Simulation summary

At the the study of a defect (r2SCAN, along one configuration coordinate) level, Na_Mg in Mg2CdS3 (magnesium cadmium sulfide) (space group Cmc21) shows a width of the defect's emission band at half its height, at 300 K of 0.40 eV and a defect's Huang-Rhys factor of 18.8.